TiW<sub>4</sub> [I4/m], (110) slab, 14.9 Å slab / GGA-PBEsol / workfunction: 4.18 eV